Simulation summary

Task: estimate the RPBE//rev-vdW-DF2 result for the dissociation of adsorbed SiCl2CH3 into adsorbed SiClCH3 and adsorbed Cl on the Ru/Si-terminated (110) surface of CsCl-type RuSi (remark: not checked against measurements).
Answer: reaction energy at infinite separation of the adsorbed species 0.51 eV

Q: What does harmonic transition-state theory on rev-vdW-DF2 give for the reaction TaCp(CO)2* → Ta(CO)2* + (Cp)* on Si-terminated TaSi2(10-12) (remark: this method missed its lab check on barriers; the surface itself rearranges; DFT didn't follow the whole path)?
A: The log10 k_fwd (s⁻¹) at 200 °C is -11.5, the log10 k_fwd (s⁻¹) at 300 °C is -7.3, the log10 k_fwd (s⁻¹) at 400 °C is -4.4 and the log10 of the reverse reaction rate per site in s⁻¹ at unit coverages and 300 °C is 0.7.

Task: estimate the DFT-r2SCAN result for a free-standing (111) nanofilm (thickness 3.08 nm) of metallic silver [Fm-3m] (13 atomic layers, 300 K, current along [10-1]) (remark: not checked against measurements).
Answer: ballistic Landauer conductance per unit width at μ − E_F = -0.2 eV 34.9 G₀/nm, ballistic Landauer conductance per unit width at μ − E_F = -0.1 eV 35.0 G₀/nm, ballistic Landauer conductance per unit width at μ − E_F = +0.1 eV 35.9 G₀/nm and ballistic Landauer conductance per unit width at μ − E_F = +0.2 eV 36.2 G₀/nm

Task: estimate the optB88-vdW//r2SCAN+rVV10 result for Hf(NO3)4 adsorbed on amorphous Al2O3 surface bearing 7.2 OH groups per nm² (1.11 nm² cell) (remark: not checked against measurements; includes a surface proton's move; one patch of a glass that a learned potential made; the slab has a lower form).
Answer: adsorption energy for molecular (undissociated) adsorption, negative if favorable -2.33 eV

Task: estimate the harmonic transition-state theory on r2SCAN+rVV10//rev-vdW-DF2 result for the reaction Al(C2H5)3* → Al(C2H5)2* + C2H5* on Al/Ni-terminated NiAl(110) precovered with 6.4 Cl per nm² (0.94 nm² cell) (remark: the same calculation in rev-vdW-DF2 missed its lab check on clean surfaces' barriers; the layer rearranges into a higher form than its reference, and a lower one may exist; the search may have missed a lower arrangement of the layer; may be too fast, as any rise to the separated fragments isn't counted).
Answer: log10 of the reactive sticking coefficient at 300 °C, neglecting site blocking by the layer -0.7

Task: estimate the r2SCAN + T-matrix and Boltzmann transport result for a substitutional Ni impurity at the Si site in zinc blende Ge0.5Si0.5 [F-43m] (ordered model, neutral) (remark: this method missed its lab check; rough, as its electronic state depends on the k-points; the real, disordered material conducts heat much less well).
Answer: lattice thermal conductivity at room temperature for a defect concentration of 1 × 10¹⁷ cm⁻³ 123 W/m·K, k_L (300 K, defect conc. 1e18 cm⁻³) 105 W/m·K, lattice thermal conductivity κ_l (300 K, 1e19 defects/cm³) 63.9 W/m·K and phonon thermal conductivity at room temperature and a defect density of 1 × 10²⁰ cm⁻³ 21.8 W/m·K

Task: estimate the DFT-r2SCAN result for LiBaGe2 [Pnma] (r2SCAN structure, axes b < a < c).
Answer: (ρ₀λ)_a, constant mean free path 24.0 ×10⁻¹⁶ Ω m², (ρ₀λ)_b, constant mean free path 30.5 ×10⁻¹⁶ Ω m², c-axis ρ₀λ figure of merit in the constant-mean-free-path approximation 352 ×10⁻¹⁶ Ω m² and ρ×λ figure of merit (constant mean free path, from the isotropic average of the conductivity tensor) 38.8 ×10⁻¹⁶ Ω m²

Q: What does DFT-HSE06 give for B on Si's site next to Mg on Si's site in α-quartz SiO2 [P3221] (charge 0, spin 1/2, about C1 symmetry, nucleus: Si with 4 O at 1.59 to 1.72 Å, 2.43 Å from the atom with the most spin) (remark: the isotropic part lacks core polarization)?
A: The isotropic hyperfine interaction with the ²⁹Si nucleus is 12.2 MHz and the silicon-29 dipolar hyperfine coupling constant (A∥ − A_iso)/2 is -0.65 MHz.

Q: What does optB88-vdW//rev-vdW-DF2 give for the decomposition of adsorbed Si(CH3)(OC(CH3)(CHC(CH3)(O))) to adsorbed SiOC(CH3)(CHC(CH3)(O)) and adsorbed CH3 on Ru(0001) (remark: the same calculation in rev-vdW-DF2 missed its lab check)?
A: The activation energy (E_a) relative to the adsorbed reactant state is 1.47 eV.

Q: What does HSE06 on r2SCAN geometries give for an O atom (bonded to 1 In, 1 Ga and 2 Zn at 1.87 to 2.19 Å) in amorphous InGaZnO4 (cooled at 270 K/ps) (defect-free, quenched sample 3) (remark: such values missed their lab check; a learned potential made the glass)?
A: The C_Q(¹⁷O) is -2.14 MHz.

Task: estimate the harmonic transition-state theory on rev-vdW-DF2 result for the dissociation of adsorbed CH3N(CH3)CH2CH2NCH3 into adsorbed CH3N(CH3)CH2CH2NCH2 and H on the Ni/Si-terminated NiSi(111) surface (remark: this method missed its lab check on barriers).
Answer: log10 k_fwd (s⁻¹) at 200 °C 4.9, log10 k_fwd (s⁻¹) at 300 °C 6.2, log10 k_fwd (s⁻¹) at 400 °C 7.1 and log10 of the reverse reaction rate per site in s⁻¹ at unit coverages and 300 °C 3.8

Task: estimate the r2SCAN with HSE06 band edges result for a C interstitial defect in zinc monoxide (in the growth that favours it most, with chemical potentials relative to the elements of 0 eV for C) (remark: a lower state may be missing; not checked against measurements).
Answer: formation energy in the +2 charge state with the Fermi level at the valence band maximum 0.86 eV, formation energy in the +1 charge state with the Fermi level at the valence band maximum 2.33 eV and formation energy with the Fermi level at midgap 3.40 eV

Q: What does ωB97M-V/SMD//B3LYP-D4 give for the aqueous cleavage of the Si-Si bond of SiH3-SiH3 (a cluster model of silicon) by HO2⁻ (keeping its O-O bond) (3 further explicit waters, etchant at 1 mol/L, associative path) (remark: this method missed its lab check)?
A: The Gibbs energy change ΔG for forming the prereaction complex from the separated reactants at 25 °C is 26.0 kJ/mol, the G_rel of the 1st TS (forming Si–O bond, 25 °C, zero at separated reactants) is 28.3 kJ/mol, the relative Gibbs energy of intermediate 1 (adduct, 25 °C, separated reactants = 0) is 19.7 kJ/mol, the relative Gibbs energy ΔG of INT2 (bond cleaved, incoming group bound to the central atom, 25 °C, separated reactants as zero) is 43.0 kJ/mol, the Gibbs energy ΔG of transition state 3 (involving 2 hydrogen transfers) at 25 °C referenced to the reactants at infinite separation is 59.1 kJ/mol and the product-complex free energy at 25 °C, referenced to the free reactants is -70.5 kJ/mol.

Task: estimate the rev-vdW-DF2 result for the Al(CH3)2 + ScI3 → Al(CH3)2I + ScI2 reaction with all species adsorbed on Al/Sc-terminated Al3Sc(111) (remark: this method missed its lab check; the saddle is only one stage's, and another may be higher; the barrier may be too low, as DFT didn't follow the whole path; DFT didn't follow the whole path; the top lies below the separated reactants or products).
Answer: activation barrier with respect to the separately adsorbed reactants 0.52 eV

Q: What does HISS give for a substitutional N impurity at the O site in monoclinic hafnium(IV) oxide [P21/c] (on the O site with 3 Hf neighbours at a mean 2.08 Å, net spin 0 μB at charge +1 and 1 μB at charge 0) (remark: one charge is never the lowest (negative U); a lower electronic state was found; one vibration describes it poorly; from an extrapolated curve; such barriers missed their lab check, and real ones can be far lower)?
A: The height of the crossing point above the initial-state minimum in the configuration coordinate diagram, electron capture at q = +1 is 0.02 eV and the Marcus-theory energy barrier to electron capture, initial charge +1 is 0.04 eV.

Task: estimate the rev-vdW-DF2 result for C2H5 on Co/Si-terminated CoSi(100) in the presence of preadsorbed silicon (15.4 × 10¹⁴ atoms/cm²) (1.17 nm² cell) (remark: the surface itself rearranges; the layer rearranges into a higher form than its reference, and a lower one may exist).
Answer: closest C(ads)–Si(surf) contact 1.90 Å, r(C–H) within the adsorbate 1.10 Å and r(C–C) within the adsorbate 1.53 Å

Task: estimate the RPBE result for a vacant Al site in AlSc [Pm-3m] (remark: the same calculation in r2SCAN missed its lab check on diffusion in compounds).
Answer: effective defect formation energy in the stoichiometric compound at 300 °C 0.79 eV

Q: What does ωB97M-V//ωB97X-D3(BJ) give for gaseous BCl2I (name: dichloroiodoborane) (remark: not checked against measurements)?
A: The electron affinity at the fixed neutral geometry is 0.19 eV, the adiabatic electron affinity EA_ad is 0.73 eV and the vertical detachment energy (VDE) of the anion is 1.76 eV.

Q: What does r2SCAN + a Boltzmann size-effect model give for CdPt [P4/mmm] ((111) top surface, current along [1-10], single crystal with fully diffuse surfaces) (remark: not checked against measurements; its bulk resistivity comes from a calculation that missed its lab check)?
A: The 295 K resistivity of a square nanowire, 5 nm × 5 nm cross-section is 30.6 μΩ·cm, the 295 K resistivity of a square nanowire, 10 nm × 10 nm cross-section is 17.6 μΩ·cm and the 295 K resistivity of a square nanowire, 20 nm × 20 nm cross-section is 11.0 μΩ·cm.

Q: What does HSE06//r2SCAN+rVV10 give for a single copper adatom on a bare InP(110) surface (remark: the same calculation in r2SCAN+rVV10 missed its lab check on barriers)?
A: The lowest hopping diffusion barrier is 0.452 eV and the hopping diffusion barrier along the second easiest direction is 0.698 eV.

Task: estimate the r2SCAN with HSE06 band edges result for Si on a lattice site in diamond (carbon) (in the growth that favours it most, with chemical potentials relative to the elements of -0.7 eV for Si and 0.12 eV for C) (remark: not checked against measurements).
Answer: formation energy in the 0 charge state with the Fermi level at the valence band maximum 5.04 eV and formation energy with the Fermi level at midgap 5.04 eV

Task: estimate the HSE06-D3(BJ)//r2SCAN+rVV10 result for the etch step (*Ge)3GeH + H2O(g) + NH3(g) → (*Ge)3Ge(OH) + H2(g) + NH3(g) (H2O replacing H, with NH3 as the proton's relay) on Ge(111):H (1 H per top Ge) (1.25 nm² cell) (remark: not checked against measurements).
Answer: pre-reaction coadsorption energy of the two molecules (negative values indicate binding) -0.55 eV, overall reaction energy (isolated reactants to isolated products) 0.11 eV, reaction energy ΔE_r (free reactants to adsorbed products, desorption excluded) -0.20 eV and desorption energy E_des of both gas-phase products 0.31 eV

Task: estimate the r2SCAN-D4//ωB97X-D3(BJ) result for gaseous Cr(CO)6 (name: hexacarbonylchromium).
Answer: vertical IP 8.81 eV

Task: estimate the ωB97M-V/SMD//B3LYP-D4 result for the first transition state in the aqueous cleavage of the Si-O bond of Si(SiH3)3-OH (a cluster model of silicon) by F⁻ (3 further explicit waters, etchant at 1 mol/L, associative path; at this point: Si-F forms).
Answer: WBI(Si–O_leaving) 0.69, partial charge on the central Si from IAO population analysis 0.64 e, leaving O atom charge (IAO) -0.87 e and Wiberg bond order (WBO) of the forming silicon–fluorine bond 0.19

Q: What does DFT-r2SCAN give for PbPdY [P-62m] (r2SCAN structure)?
A: The (ρ₀λ)_a, constant mean free path is 54.5 ×10⁻¹⁶ Ω m², the c-axis ρ₀λ figure of merit in the constant-mean-free-path approximation is 13.0 ×10⁻¹⁶ Ω m² and the ρ×λ figure of merit (constant mean free path, from the isotropic average of the conductivity tensor) is 26.4 ×10⁻¹⁶ Ω m².

Q: What does r2SCAN with HSE06 band edges give for a substitutional Hf impurity at the Y site in trigonal yttrium oxide fluoride (with the pure elements as reservoirs) (remark: not checked against measurements)?
A: The formation energy with the Fermi level at midgap is 0.54 eV and the lowest-formation-energy charge state at midgap is 1 e.

Q: What does optB88-vdW//rev-vdW-DF2 give for the elementary step CH3CH* + O* → CH3C* + OH* on Rh(211) (remark: not checked against measurements)?
A: The reaction energy at infinite separation of the adsorbed species is -0.62 eV.

Q: What does transition-state theory on optB88-vdW//r2SCAN+rVV10 give for the reaction Ru(tmm)(CO)3 → Ru(tmm)(CO)2* + CO* (Ru(tmm)(CO)3 = tricarbonyl(trimethylenemethane)ruthenium) at a full inhibitor layer of acetylacetone (enol) (bound by Hacac → C5H7O2* + ½ H2; 3.3 per nm²) on bare Mo(110) surface (1.54 nm² cell, gas at 10 Pa) (remark: not checked against measurements; a higher saddle may lie on the way; an unconfirmed saddle; with estimated vibrations)?
A: The k_B T² d ln k/dT for the reaction from the adsorbed state at 250 °C is 2.78 eV, the log10 of the first-order rate constant for reaction of the adsorbed species, in s⁻¹, at 250 °C is -16.0, the log10 of the reverse rate constant in s⁻¹ at 250 °C is -7.0 and the log10 of the fraction of impinging molecules that react at 250 °C is -28.3.

Task: estimate the r2SCAN with semicore states result for a Ga atom (bonded to 5 O at 1.90 to 2.00 Å) in amorphous ternary oxide containing indium and gallium in a mole ratio of 1 to 2 (defect-free, quenched sample 2) (remark: such values missed their lab check; a learned potential made the glass; the sign means little, as η is near 1).
Answer: nuclear quadrupole coupling constant C_Q of ⁷¹Ga 17.4 MHz

Task: estimate the transition-state theory on r2SCAN+rVV10 result for one Ne atom in Si27C18O45H54 model of organosilicate glass (SiCOH) with a methyl-to-silicon ratio of 2:3 (at one cell's bottleneck, centred 1.91 Å from the nearest atom of the undisturbed glass, closest contact Ne to H 2.45 Å) (remark: not checked against measurements; the glass is a bond-switching model; a lower path may be missing; uncertain by an order of magnitude or more; a real film may be far more permeable).
Answer: decadic logarithm of the gas permeability coefficient in mol·m⁻¹·s⁻¹·Pa⁻¹ for that cell at infinite dilution and 25 °C -13.0, decadic logarithm of the gas permeability coefficient in mol·m⁻¹·s⁻¹·Pa⁻¹ for that cell at infinite dilution and 200 °C -12.9 and decadic logarithm of the gas permeability coefficient in mol·m⁻¹·s⁻¹·Pa⁻¹ for that cell at infinite dilution and 400 °C -12.9

Q: What does r2SCAN+rVV10 give for a shorted Hf0.5Zr0.5O2-based FeCAP (Pca21 phase, (001) orientation) with WSi2(001) electrodes terminated by silicon (8 cation planes thick, ordered alloy, tetragonal WSi2 strained to fit the film, abrupt single-domain model, polarization counted from cubic fluorite) (remark: not checked against measurements)?
A: The zero-field OOP polarization of the mid-film geometry (ref. cubic fluorite) is 62.8 μC/cm2, the electric displacement field at the center of the film is 64.4 μC/cm2, the mid-film strain along the film normal, referenced to bulk with identical in-plane lattice constants is -0.4 % and the mean out-of-plane polar cation–anion off-centring in the bulk material is 0.29 Å.

Q: What does PBE0-D3(BJ)//ωB97X-D3(BJ) give for the MoF4(SH) + F channel of gas-phase MoF5(SH) dissociation (remark: not checked against measurements)?
A: The BDE at 0 K is 2.93 eV.